DFT results

r²SCAN predicts that half-Heusler CuMgSb (temperature: 800, phases: crystal) has a DFT-MD volume of the crystalline solid at 800 K of 20.64 A^3/atom.